We ran DFT-LDA on Pb4H6Cl10Si4 in No. 2 (remark: doubtful) and found that its mean electron effective mass is 1.53 m_e.